{"compound": "Ni substituting for Ti at the (131) twin boundary in C54 TiSi2", "system": "one solute atom per 0.73 nm², with a the shortest axis and c the longest", "method": "r²SCAN", "remark": "not checked against measurements", "energy change on moving the solute from a substitutional site in bulk TiSi2 to the most stable segregation site [eV]": -0.79}
{"compound": "P substituting for Si at the coincidence interface of C54 TiSi2(001) with bcc Ta(110)", "system": "substituting for Si 0.8 Å from the interface plane, one solute atom per 1.18 nm², matched at 6:15 surface cells, rotated by 10.7°, Ta strained by 1.6% and 0.2%, with a the shortest axis and c the longest", "method": "r²SCAN", "remark": "not checked against measurements; an idealized interface, with no sites tried inside the Ta", "ΔE_seg from a substitutional site in bulk TiSi2 (negative = attractive) [eV]": -0.26}
{"compound": "Co in place of Ti at the coincidence-lattice heterointerface of C54 TiSi2(001) and Ta-terminated WC-type TaN(0001)", "system": "solute coverage of one atom per 1.38 nm², surface unit cells matched 7:19, relative rotation 4.2°, -1.2% and -1.8% strain on TaN, a < b < c setting", "method": "RPBE", "remark": "not checked against measurements; an idealized interface, with no sites tried inside the TaN; may depend strongly on the coverage", "energy change on moving the solute from a substitutional site in bulk TiSi2 to the most stable segregation site [eV]": -1.45}